Computed values

At the DFT (PBEsol) level, a single Al adatom at an A step (with a square microfacet), with Mn in every second site of its edge, of Al(111) (remark: the adatom is partly embedded, or the surface buckles under it; the added element's arrangement is assumed) shows a distance to the nearest Mn atom at the step's foot of 2.41 Å, a Bader charge at the foot of the step of 0.29 e and a Hirshfeld spin moment, absolute value, at the step's foot of 0.02 μ_B.